Simulation summary

We ran r²SCAN on CoAl5 (I4/mcm) and found that its intraband plasma frequency is 2.64 eV, its r.m.s. Fermi speed is 4.10 ×10⁵ m/s, its ρλ is 30.1 ×10⁻¹⁶ Ω m², its ωp,min is 2.14 eV, its highest plasma frequency ωp in any direction is 2.86 eV and its best-axis ρλ is 25.8 ×10⁻¹⁶ Ω m². We ran r²SCAN on tetragonal As₂NdPd₂ (No. 139) and found that its intraband plasma frequency is 4.39 eV, its r.m.s. Fermi speed is 6.86 ×10⁵ m/s, its ρλ is 18.0 ×10⁻¹⁶ Ω m², its ωp,min is 4.09 eV, its highest plasma frequency ωp in any direction is 4.94 eV and its best-axis ρλ is 14.0 ×10⁻¹⁶ Ω m². We ran r²SCAN on tetragonal ordered Mg₄.₅Zn₀.₅In (No. 123) and found that its intraband plasma frequency is 7.25 eV, its r.m.s. Fermi speed is 10.8 ×10⁵ m/s, its ρλ is 10.5 ×10⁻¹⁶ Ω m², its ωp,min is 6.87 eV, its highest plasma frequency ωp in any direction is 7.44 eV and its best-axis ρλ is 10.0 ×10⁻¹⁶ Ω m². We ran r²SCAN on cubic CePt₃ (No. 221) and found that its intraband plasma frequency is 0.83 eV, its r.m.s. Fermi speed is 0.98 ×10⁵ m/s and its ρλ is 86.5 ×10⁻¹⁶ Ω m². We ran r²SCAN on trigonal Al₂PrSi₂ (No. 164) and found that its intraband plasma frequency is 4.48 eV, its r.m.s. Fermi speed is 7.01 ×10⁵ m/s, its ρλ is 18.3 ×10⁻¹⁶ Ω m², its ωp,min is 1.91 eV, its highest plasma frequency ωp in any direction is 5.32 eV and its best-axis ρλ is 13.2 ×10⁻¹⁶ Ω m². We ran r²SCAN on orthorhombic CoGa₄Sr (No. 51) and found that its intraband plasma frequency is 3.70 eV, its r.m.s. Fermi speed is 5.32 ×10⁵ m/s, its ρλ is 20.3 ×10⁻¹⁶ Ω m², its ωp,min is 3.15 eV, its highest plasma frequency ωp in any direction is 4.12 eV and its best-axis ρλ is 17.1 ×10⁻¹⁶ Ω m². When cubic Cu₃Ni₄O₁₂Zn (No. 204) is calculated with r2SCAN+U, the intraband plasma frequency is 2.54 eV, the r.m.s. Fermi speed is 3.53 ×10⁵ m/s, the ρλ is 27.5 ×10⁻¹⁶ Ω m² and the spin polarization of the current is 100 %. When monoclinic AmBNaO₃ (No. 12) is calculated with r²SCAN, the intraband plasma frequency is 0.53 eV, the r.m.s. Fermi speed is 1.39 ×10⁵ m/s, the ρλ is 349 ×10⁻¹⁶ Ω m², the ωp,min is 0.48 eV, the highest plasma frequency ωp in any direction is 0.61 eV and the best-axis ρλ is 288 ×10⁻¹⁶ Ω m². We ran r2SCAN+rVV10 on trigonal LaTe₃Y₂ (No. 164) and found that its intraband plasma frequency is 4.99 eV, its r.m.s. Fermi speed is 6.92 ×10⁵ m/s, its ρλ is 14.5 ×10⁻¹⁶ Ω m², its ωp,min is 4.89 eV, its highest plasma frequency ωp in any direction is 5.18 eV and its best-axis ρλ is 13.7 ×10⁻¹⁶ Ω m². When monoclinic Au₄Ba₇Pd (No. 8) is calculated with r²SCAN, the intraband plasma frequency is 1.92 eV, the r.m.s. Fermi speed is 2.97 ×10⁵ m/s, the ρλ is 42.4 ×10⁻¹⁶ Ω m², the ωp,min is 1.65 eV, the highest plasma frequency ωp in any direction is 2.25 eV and the best-axis ρλ is 32.8 ×10⁻¹⁶ Ω m². When tetragonal AuCCa₂Ir (No. 123) is calculated with r²SCAN, the intraband plasma frequency is 4.98 eV, the r.m.s. Fermi speed is 8.07 ×10⁵ m/s, the ρλ is 16.4 ×10⁻¹⁶ Ω m², the ωp,min is 2.63 eV, the highest plasma frequency ωp in any direction is 7.79 eV and the best-axis ρλ is 6.84 ×10⁻¹⁶ Ω m². When tetragonal Ca₂MoNi₃P₄ (No. 115) is calculated with r²SCAN, the intraband plasma frequency is 2.87 eV, the r.m.s. Fermi speed is 4.10 ×10⁵ m/s, the ρλ is 26.9 ×10⁻¹⁶ Ω m², the ωp,min is 1.55 eV, the highest plasma frequency ωp in any direction is 3.34 eV and the best-axis ρλ is 20.7 ×10⁻¹⁶ Ω m².